Crystal; Symmetry; Method; Remark; Magnetic moment [μB/atom]
PuBC; Cmcm, orthorhombic; GGA-PBE; -; 0.0
LiMnSe₂; P-6m2, hexagonal; GGA-PBE; -; 1.0
VOsP; Pnma, orthorhombic; r²SCAN; -; 0.0
YNiSn; P-62m, hexagonal; r²SCAN; -; 0.0
Sc₃Ni₂CuGa₃; P-62m, hexagonal; r²SCAN; -; 0.0
AcPt₂Al₃; C2/m, monoclinic; r²SCAN; -; 0.0
Hf₂Ni₃Si₄; Cmce, orthorhombic; GGA-PBE; -; 0.0
Cr₂VO₅; C2/c, monoclinic; r²SCAN; -; 0.0
LiLuO₂; I4₁/amd, tetragonal; GGA-PBE; -; 0.0
CrPu₂VO₆; P2₁/c, monoclinic; r²SCAN; -; 0.9
Sr₃TiO₅; P4/mmm, tetragonal; r²SCAN; -; 0.0
YbNiGe; Pnma; r²SCAN; -; 0.0
UTa₂Nb₂; R-3m, rhombohedral; r²SCAN; -; 0.3
PbLuO2Br; Cmcm; r²SCAN+rVV10; -; 0.0
TiIr₂Sn₂; P-3m1, trigonal; r²SCAN; -; 0.0
Ag₂PdBr₆; Pnnm, orthorhombic; HSEsol; -; 0.0
Cu₄Mn₇O₁₆; C2/m, monoclinic; HSE; -; 0.8
NpRuB4; Pbam; r²SCAN; the magnetic order is undecided; 0.6
LiMgCrF₆; P4₂nm, tetragonal; r²SCAN+U; the magnetic order is undecided; 0.3
PuF₄; Ccc2, orthorhombic; r²SCAN; -; 0.8
YNiAl₂; Cmcm, orthorhombic; r²SCAN; -; 0.0
LiNbO₃; R-3c, rhombohedral; GGA-PBE; -; 0.0
MnBO3; C2/c; PBE+U; -; 0.8
PbCrO3; R3c; r²SCAN+U+rVV10; -; 0.4